First-principles data

| Compound | Space group | Functional | Work function φ [eV] |
|---|---|---|---|
| monoclinic Ho3Fe2Ge4(2 0 -1) surface | C2/m, monoclinic | r²SCAN | 3.4 |